Task: estimate the r²SCAN + spin-orbit coupling result for Sc8CoCu2 (space group C2/m, monoclinic).
Answer: orbital moments (spins along [0.13 0 1], Co) 0.044 μB

Q: What does r²SCAN+rVV10 give for 1T-MnSe2 (space group P-3m1)?
A: The log moment slope with log volume is 0.07.

Task: estimate the DFT (r2SCAN) result for ScCoIn (space group Cmcm, orthorhombic).
Answer: spin wave stiffness 670 meV Å² and exchange stiffness 5.9 pJ/m

Q: What does DFT (r2SCAN) give for Ti2Mn3Ge (space group R-3m)?
A: The mean spins with what they induce (Mn) is 2.34 μB.

Q: What does r²SCAN with HSE06 band edges give for Al on Hf's site in SrHfO3 (space group Pnma) (in the growth that favours it most)?
A: The formation energy with Fermi level at valence band top (charge +2) is 0.04 eV, the formation energy with Fermi level at valence band top (charge 0) is 1.71 eV and the formation energy with Fermi level at valence band top (charge -1) is 2.80 eV.

Q: What does r²SCAN with HSE06 band edges give for Mn on Hf's site in CaHfS3 (space group Pnma) (in the growth that favours it most) (remark: further charges may be stable)?
A: The formation energy with Fermi level at valence band top (charge +1) is 1.48 eV and the formation energy with Fermi level at valence band top (charge 0) is 1.21 eV.

Q: What does DFT (r2SCAN) give for MnPt5Si (space group P4/mmm, tetragonal)?
A: The least unscreened plasma energy over polarisations is 5.29 eV and the lowest plasmon is 23.84 eV.

Q: What does r²SCAN+rVV10 with HSE06 band edges give for GeBi2Te4 on Sb2Te2Se (remark: this method failed a lab check: barrier for holes)?
A: The hole barrier from the lower sheet into the upper is 0.131 eV.

Task: estimate the r²SCAN + spin-orbit coupling result for Y2V2Co15 (space group R-3m, rhombohedral).
Answer: magnetic anisotropy constant 0.43 MJ/m³, magnetic anisotropy energy 0.044 meV per magnetic atom, magnetic anisotropy field 1.0 T, magnetic hardness parameter 0.68 and bound on the energy product 235 kJ/m³

Q: What does r²SCAN+rVV10 shifted to the HSE06 gap give for C28H18N6 (space group P-1, triclinic)?
A: The onset of direct absorption at 10 per μm is 1.41 eV and the direct absorption at 589 nm is 38 per μm.

Q: What does DFT (r2SCAN) give for VRu2Ir (space group Ama2, orthorhombic)?
A: The quadrupole coupling size (Ir) is 44.9 MHz and the highest NQR line (Ir) is 24.7 MHz.

Task: estimate the DFT (r2SCAN) result for cobalt(II) iodate (space group P21, monoclinic).
Answer: rms displacement at 298 K (Co, a) 0.084 Å, rms displacement at 298 K (Co, b) 0.115 Å, rms displacement at 298 K (Co, c) 0.084 Å, rms displacement at 298 K (I, a) 0.086 Å, rms displacement at 298 K (I, b) 0.091 Å and rms displacement at 298 K (I, c) 0.086 Å

Q: What does r²SCAN+rVV10 give for a zirconia (111) [Fm-3m]/6H silicon carbide (0001)B stack?
A: The work of separation is 1.28 J/m², the shortest distance across is 1.68 Å and the interface dipole is -1.84 eV.

Q: What does r²SCAN + spin-orbit coupling give for La2GaN3 (space group C2/c, monoclinic)?
A: The undoped Seebeck coefficient with scattering by density of states (900 K) is -659 μV/K.

Q: What does DFT (r2SCAN) give for V6Ru5Pt (space group Immm, orthorhombic)?
A: The plasma frequency is 4.35 eV, the rms Fermi velocity is 3.19 ×10⁵ m/s, the resistivity times mean free path is 9.49 ×10⁻¹⁶ Ω m², the lowest plasma frequency is 4.30 eV, the highest plasma frequency is 4.39 eV and the resistivity times mean free path along best axis is 8.91 ×10⁻¹⁶ Ω m².

Task: estimate the DFT (r2SCAN) result for BaIrZnAl2 (space group P4/mmm, tetragonal).
Answer: quadrupole coupling size (Ir) 52.3 MHz and highest NQR line (Ir) 26.1 MHz

Task: estimate the HSE06 + spin-orbit coupling result for holes in rubidium tetrabromoaurate (space group P21/c, monoclinic).
Answer: Seebeck coefficient at 900 K (doping 1e+18 per cm³) 830 μV/K, Seebeck coefficient at 900 K (doping 1e+19 per cm³) 632 μV/K, Seebeck coefficient at 900 K (doping 1e+20 per cm³) 433 μV/K and Seebeck coefficient at 900 K (doping 1e+21 per cm³) 235 μV/K

Q: What does r²SCAN+rVV10 give for I-42m Cu2HgSiTe4(110) on P3221 SiO2(01-11)?
A: The work of separation is 0.19 J/m², the shortest distance across is 3.29 Å and the interface dipole is 0.37 eV.

Q: What does r²SCAN with HSE06 band edges give for a substitutional Al impurity at the Pb site in Rb2PbO3 (space group Pnma, orthorhombic)?
A: The transition level below conduction band (+1/0) is 1.28 eV.

Q: What does r²SCAN + spin-orbit coupling give for KGdTeSe (space group R3m)?
A: The magnetic anisotropy constant is 0.23 MJ/m³ and the magnetic anisotropy energy is 0.18 meV per magnetic atom.

Q: What does DFT (r2SCAN) give for the 197Au Mössbauer spectrum of Pd5Pt5Au2 (space group P-1)?
A: The quadrupole splitting (Au) is -0.20 mm/s, the field gradient Vzz (Au) is -1.66 ×10²¹ V/m² and the field gradient's asymmetry (Au) is 0.83.

Q: What does hybrid DFT (HSE06) give for a substitutional C impurity at the N site in Si0.3636N0.1818O0.4545 glass (mean over sites) (remark: this method failed its lab check in oxides; a learned potential made the glass; HSE06 spreads holes too much in silica)?
A: The effective correlation energy U (charge 0) is 2.14 eV.

Task: estimate the DFT (r2SCAN) result for Pt3Cu6Au (space group P21/m).
Answer: field gradient Vzz (Au) 5.56 ×10²¹ V/m², field gradient's asymmetry (Au) 0.10, quadrupole coupling size (Au) 73.5 MHz and highest NQR line (Au) 36.8 MHz

Task: estimate the DFT (r2SCAN) result for CoIrPt14 (space group Amm2, orthorhombic).
Answer: field gradient's asymmetry (Co) 0.69, field gradient Vzz (Ir) 2.52 ×10²¹ V/m² and field gradient's asymmetry (Ir) 0.81

Q: What does DFT (r2SCAN) give for the 193Ir Mössbauer spectrum of Mg4IrPt2 (space group R-3m, rhombohedral)?
A: The quadrupole splitting (Ir) is -0.40 mm/s, the field gradient Vzz (Ir) is -2.59 ×10²¹ V/m² and the field gradient's asymmetry (Ir) is 0.00.

Task: estimate the r²SCAN with HSE06 band edges result for the Ti self-interstitial in TiSn2O4 (space group P42/mbc, tetragonal) (in the growth that favours it most).
Answer: formation energy with Fermi level in mid gap 3.24 eV

Q: What does HSE06 + spin-orbit coupling give for SiAs4Te7 (space group P-3m1, trigonal)?
A: The undoped Seebeck coefficient (a, 300 K) is -87 μV/K, the undoped Seebeck coefficient (a, 600 K) is -86 μV/K, the undoped Seebeck coefficient (a, 900 K) is -87 μV/K and the undoped Seebeck coefficient (c, 300 K) is 428 μV/K.

Task: estimate the DFT (r2SCAN) result for the 193Ir Mössbauer spectrum of Zr2Fe2RhIrAl2 (space group P-4m2, tetragonal).
Answer: quadrupole splitting (Ir) -0.12 mm/s, field gradient Vzz (Ir) -0.75 ×10²¹ V/m² and field gradient's asymmetry (Ir) 0.00

Task: estimate the DFT (r2SCAN) result for WFe2Ni (space group P4/mmm, tetragonal).
Answer: universal anisotropy index 11

Task: estimate the DFT (r2SCAN) result for V4NiRu5 (space group P4/mmm).
Answer: magnon bandwidth 481 meV

Q: What does r²SCAN with HSE06 band edges give for a substitutional Nb impurity at the Ti site in Ag2Ti4O9 (space group C2/m, monoclinic) (site 4i at 0.39 0 0.14, in equilibrium with the phases into which the crystal would decompose) (remark: further charges may be stable)?
A: The formation energy with Fermi level at valence band top (charge +1) is -0.89 eV and the formation energy with Fermi level at valence band top (charge 0) is 1.86 eV.

Q: What does DD-RSH-CAM give for a substitutional Cr impurity at the Cu site in Cu2In2Te3S (space group C2, monoclinic)?
A: The transition level above valence band (+1/0) is 0.75 eV and the transition level below conduction band (+1/0) is 0.50 eV.